Simulation summary

LC-ωPBE gives a Si₂O≡Si• centre near the interface of SiO2 on Si0.75Ge0.25(001) pseudomorphically strained to Si (0.7 Å into the Si0.75Ge0.25 from interface 2, total charge 0, reaction: Si• + H2 → Si-H + H) (remark: one path at one site in one model; the released atom ends up bonded, not free; the same calculation in HSE06 missed its lab check) a forward barrier of 0.76 eV, a reverse barrier of 0.72 eV and a reaction energy (final less initial state) of 0.04 eV.